orthorhombic Ba2EuCu3O7: theory against experiment

Debye temperature: calculated: DFT (r2SCAN) 423 K | expt.: 255 K (123, local value for Eu atoms only, 151Eu Mössbauer)